When the gas-phase reaction WCl5 + Si(OCH3)(OSiH3)3 → W(OSi(OSiH3)3)Cl4 + CH3Cl (second reactant: a molecular model of a methoxy group; surface modeled: silica) is calculated with PBE0-D3(BJ)//ωB97X-D3(BJ) (remark: not checked against measurements; strong spin-orbit coupling is left out), the transition-state enthalpy at 298 K (relative to the separated reactants, doublet path, step 2 of 2) is 48.7 kJ/mol.
We ran PW6B95-D3(BJ)//ωB97X-D3(BJ) on the gas-phase ligand exchange Ru(C2H5)Cp(CO)2 + AlH3 → RuH(C2H5)(CO)2 + AlH2Cp (remark: not checked against measurements) and found that its enthalpy of the singlet transition state for step 1 of 2 relative to the separated reactants at 298 K is 35.7 kJ mol⁻¹.